Simulation summary

With CCSD(T)//PBE0-D3(BJ), we obtain for the gas-phase reaction MgCp2(NH3) → MgCp2 + NH3 (remark: not checked against measurements) a bond dissociation enthalpy at 298 K of 33.6 kJ/mol.